DFT results

HSE06 hybrid DFT predicts that Fe3 Li1 Na2 O6 (No. 12) has a formation energy of -1.78 eV per atom.

Hartree-Fock+SOC predicts that Ag1 Hg1 Li1 S4 Si1 (No. 82) has a compression modulus of 45 GPa.

DFT (PBEsol) gives Ba1 Ca2 S3 (No. 71) an atomic volume of 25.6 Å³/atom.

DFT-LDA predicts that Al1 Pt2 (No. 225) has an atomic volume of 15.5 Å³/atom.